{"compound": "Fe₅Ni", "space_group": "P4/mmm", "method": "DFT (r2SCAN)", "small-sphere absorption in water over the 400–700 nm range [μm²/μm³]": 15, "small-sphere absorption in water over the 700–1350 nm range [μm²/μm³]": 5.8}